[DFT (r2SCAN)] AgCo3Cu2(11-20) surface in P3m1, 7.7 Å film: calculated VBM–CBM gap = 0.00 eV
[hybrid DFT (HSE06)] B2Co2O5 in P-1, N incorporated on the O sublattice (site 5 of 5), 1 in 20: calculated largest gap near EF = 2.591 eV, calculated HOMO-LUMO energy gap ΔEHL = 2.591 eV, net μ_spin per cell = 25 μ_B, max. atomic spin moment ms = 2.824 μ_B
[DFT (PBEsol)] Cs2SnTe4Zn2 in C2/m: ΔEf = -0.64 eV per atom
[hybrid DFT (HSE06)] A15 PtTi3, Pd incorporated on the Pt sublattice, 1 in 8: energy of substitution = 1.35 eV
[BEEF-vdW] Co3CuNi3 in R3m, Fe incorporated on the Co sublattice (next to 9 Co and 3 Cu), 8.33% Fe: electronic density of states near the Fermi level (within about 0.4 eV) = 1.074 states/eV per atom, spin polarisation of the electronic states near the Fermi level = -61.56 %, net μ_spin per cell = 26.49 μ_B, max. atomic spin moment ms = 2.490 μ_B
[DFT (PBEsol)] CoNb3 in Pm-3n: bulk modulus K = 208 GPa
[MACE-MPA-0 (machine-learned potential)] Z-phase CrNTa: bulk modulus K = 268 GPa
[DFT (LDA)] Li2CaAg2P2 in R-3m, (10-11) surface, 10.9 Å film: calculated minimum direct band gap = 0.278 eV
[DFT (r2SCAN)] Rh3V in P63/mmc, neutral Rh antisite on the vanadium site, 24-atom cell, V-rich: E_f = 2.35 eV
[mBEEF] In2O5Sr2(1 0 0) surface in C2/m, 19.2 Å film (remark: doubtful: it includes the strain energy of another functional's geometry): surface energy γ = 0.53 J/m^2
[DFT (PBEsol)] YSiO in R-3m: second-order elastic constant C13 = 58.75 GPa, second-order elastic constant C33 = 193.7 GPa, second-order elastic constant C44 = 74.35 GPa, ν_VRH = 0.246, speed of sound (longitudinal, polycrystalline) = 6.855 km s⁻¹, speed of sound (shear waves, polycrystal) = 3.976 km s⁻¹
[DFT (PBEsol)] CsI3V(10-10) surface in P63/mmc, 13.8 Å film (remark: not the ground state): max. atomic spin moment ms = 2.693 μ_B